Calculated properties

CrTe2I (space group C2/m) by r2SCAN+D3(BJ) -> mean atomic volume 31.2 A^3/atom